Calculated properties

With transition-state theory on r²SCAN+rVV10, we obtain for the reaction [C2H2N3]* + HfCp(NMe2)3 → NMe2* + [C2H2N3]Hf(C5H5)(NMe2)2* (HfCp(NMe2)3 = (cyclopentadienyl)tris(dimethylamido)hafnium) at a full inhibitor layer of 1,2,4-triazole (bound by triazole + OH* → C2H2N3* + H2O; 4.2 per nm²) on amorphous HfO2 surface with an OH density of 6.7 nm⁻² (1.19 nm² supercell, gas pressure 10 Pa) (remark: not checked against measurements; an unconfirmed saddle; one patch of a glass that a learned potential made; with estimated vibrations) an activation energy for reaction out of the adsorbed state from the Arrhenius equation at 250 °C of 2.02 eV, a log10 of the pre-exponential factor for the reaction from the adsorbed state in s⁻¹ at 250 °C of 13.1, a base-10 logarithm of the unimolecular rate constant from the adsorbed state in s⁻¹ at 250 °C of -6.3, a log10(k_−1/s⁻¹) for the reverse step at 250 °C of -1.8 and a log10 of the forward turnover frequency in s⁻¹ at 250 °C, neglecting the reverse reaction of -17.4.